Simulation summary

formula & case & theory & remark & quadrupole coupling C_Q of ⁷¹Ga [MHz] \\
\hline
a-InGaZnO4 (cooling rate 270 K/ps) & Ga atom (bonded to 4 O; 2.81 Å from the defect) at interstitial H (charge -1; as a hydroxyl; nearest metals In at 2.6 Å, In at 2.7 Å, Ga at 2.8 Å, In at 2.8 Å and In at 3.0 Å) & LAK on r²SCAN geometries & such values missed their lab check; a learned potential made the glass; metals trap two of the electrons, and in HSE06 such forms are almost never as stable as charge +1; includes a lasting rearrangement of the glass & 17.6 \\